Simulation summary

Crystal & Space group & Case & Method & Remark & Result \\
\hline
ordered Ga0.25Al0.75N & R-3m & +1.5% axial strain in the [1-100] direction & PET-OMat-S (machine-learned potential) & - & energy relative to the unstrained cell 2.667 meV/atom; uniaxial stress, positive in tension 6.437 GPa \\
GaAlTe3 & Cmc21 & - & rVV10 & - & volume 30.4 Å³ per atom \\
Ga4Al4TeSe7 & P3m1 & +2% uniaxial strain along [11-20], other dimensions held & rVV10 & without LO-TO splitting & top optical phonon 429 cm⁻¹ \\
Hf4GaGeC2 & P-6m2 & - & DFT-r2SCAN & - & resistivity from phonons at 300 K (in the basal plane) 21.04 μΩ cm; resistivity from phonons at 300 K (along c) 34.77 μΩ cm; electron-phonon coupling constant λ 0.396; electrons' mean free path at 300 K 7.620 nm \\